formula  space group  system  method  remark  result
SiC  -  Ga migration by the interstitial mechanism, 4H, charge +1  RPA+ on HSE06's orbitals  this method missed its lab check  diffusion barrier in the (0 0 1) plane 1.77 eV
θ-Al2O3  -  diffusion of interstitial Ar, q=0  RPA+ on HSE06's orbitals  this method missed its lab check  migration energy Em parallel to [0 1 0] 0.36 eV
HfO2  P21/c  Na migration by the interstitial mechanism, monoclinic, charge +1  HSE06  -  migration energy in the (-1 0 2) plane 2.69 eV